First-principles data

TiZnAl in Imma, No. 74 was studied in r2SCAN meta-GGA, where its Curie Weiss temperature equals 295 K.
Gd3Ga5O12 in Ia-3d, No. 230 was studied in r2SCAN meta-GGA, where its Curie Weiss temperature equals -3.3 K. In the lab, it shows a Curie-Weiss temperature of -2.3 K (garnet, single crystal, 5 to 20 K, magnetic susceptibility).
Within r2SCAN meta-GGA, GdYAg2Se4 in Cmm2, No. 35 is found to have a Curie Weiss temperature of -4.8 K.
Cs2LiAgF6 in P-3m1, No. 164 was studied in r2SCAN meta-GGA, where its Curie Weiss temperature equals 0.89 K.
BiMnCl6 in C2 was studied in r²SCAN+U+rVV10, where its Curie Weiss temperature equals 4.0 K.
LiCrV2O7 in C2, No. 5 was studied in r²SCAN+U, where its Curie Weiss temperature equals 7.7 K.
NH4Ni(HCO2)Cl2 in C2/c, No. 15 was studied in r²SCAN+U+rVV10, where its Curie Weiss temperature equals 6.3 K.
Cu2Mg7O9 in P-1, No. 2 was studied in r2SCAN meta-GGA, where its Curie Weiss temperature equals -161 K.
MnGa2Cl8 in Pc, No. 7 was studied in r²SCAN+U+rVV10, where its Curie Weiss temperature equals -0.94 K.
Within r2SCAN meta-GGA, Ti3NbGa2 in P-3m1, No. 164 is found to have a Curie Weiss temperature of 53 K.
SrMn4O8 in C2/m, No. 12 was studied in r²SCAN+U, where its Curie Weiss temperature equals 79 K.
Within r2SCAN meta-GGA, NbV2Pt in P4_2/mmc, No. 131 (remark: With all its spins parallel, the crystal lies 61 meV per spin above this order in r2SCAN, which is far less than in the model. So its spins don't follow the model, and none of these values can be relied on) is found to have a Curie Weiss temperature of -743 K.